TASK run on O_i near the SiO2/Si(001) interface, biaxially stretched by 1.5%, 8.3 Å into the Si from interface 1, bonded to 2 Si at charge 0 (remark: one site in one model; shallow levels aren't counted) finished: stable charge across the gap of Si = 0.00 e
DFT (r2SCAN) run on O vacancy complexed with added nitrogen near the interface of an Al2O3 film with its Si(001) substrate, in amorphous Al2O3, 0.2 Å from interface 1, where the upper (001) face of Si meets Al2O3 (remark: one site in one model; shallow levels aren't counted) finished: stable charge across the gap of Si = -1 e
hybrid DFT (HSE06) run on a Si dangling bond (backed by three Si) with added NH2 near the interface of HfO2 on Si(001), 0.7 Å into the Si from interface 2, the lower (001) face of Si against HfO2 (remark: one site in one model; shallow levels aren't counted; a lower structure may be missing; the passivant also bonds to other atoms; its depth differs with its charge) finished: stable charge across the gap of Si = 0.00 e
HISS run on Si4O5N2 on a Si(001) substrate, Si dangling bond (backed by three Si, a model of the Pb1 centre) with added Br near the interface, located in Si, interface 2 at a distance of 1.1 Å (remark: one site in one model; shallow levels aren't counted; a lower structure may be missing) finished: stable charge across the gap of Si = 0.00 e
TASK run on P atom on the Si dangling-bond site, back-bonded to two Si and one O, near the HfSiO4/Si(001) interface, 0.7 Å deep in Si, interface 1, top HfSiO4/Si(001) interface (remark: one site in one model; shallow levels aren't counted) finished: stable charge across the gap of Si = 0.00 e
HISS run on substitutional In on the Si site with added H near the Si3N4/Si(001) interface, located in Si, interface 1 at a distance of 3.9 Å (remark: one site in one model; shallow levels aren't counted) finished: stable charge across the gap of Si = 0.00 e